1. Ni5Pt4V3 (I-4m2, #119): DFT (r2SCAN) volume 12.7 Å³/atom
2. RbAl2NbO6 (P-31m): hybrid DFT (HSE06) bulk modulus in HSE06 65 GPa, shear modulus in HSE06 27 GPa, Young's modulus in HSE06 71 GPa
3. CuGaI4 (I-4, #82): hybrid DFT (HSE06) theoretical band gap 2.85 eV
4. Sr2Cd2P2Te (R-3m): r2SCAN+rVV10 net moment 0.00 μB/atom
5. Cu2CdHfTe4 (I-42m): HSEsol energy of formation -0.44 eV/atom
6. Bi2Ca6O9 (P2, #3): DFT (r2SCAN) density 5.03 g/cm³, energy above competing phases 70 meV/atom, cohesive energy 5.10 eV/atom
7. Ge2Na2O7Zr (P-1, #2): DFT (r2SCAN) density 4.06 g/cm³, cohesive energy 5.34 eV/atom
8. Fe2ScOsO8 (Cmmm): r2SCAN+U largest atomic moment 3.86 μB, magnetisation 0.00 T, lead of parallel spins over the best other order -30 meV per magnetic atom
9. Ga2Ge4LiMn6 (Amm2, #38): DFT (r2SCAN) net moment 0.00 μB/atom
10. Ca2Lu2O5 (C2/m, #12): hybrid DFT (HSE06) theoretical band gap 4.90 eV
11. FeO7SbY2 (Imma, #74): PBEsol+DMFT at 600 K magnetic ions' share of the states at the poorer edge of that gap 7 %
12. Al7Ni3O24Yb6 (I-43d, #220): DFT (r2SCAN) density 6.91 g/cm³, energy above competing phases 43 meV/atom, cohesive energy 5.93 eV/atom